* Mg2CuZn2 (Cmc21): r2SCAN CIELAB lightness L* 90, a* -1, CIELAB yellow-blue coordinate b* 1, CIE 1976 a,b chroma 1
* Pd$_2$La$_3$Ge$_4$ (C2/m): r2SCAN CIELAB lightness L* 71, a* 2, CIELAB yellow-blue coordinate b* -1, CIE 1976 a,b chroma 2